TiCuAl4 (P4/nmm, #129) by PET-OMAD-S (machine-learned potential) → wavenumber of the lowest-lying optical phonon at the Brillouin zone centre (negative if imaginary) 89.79 cm-1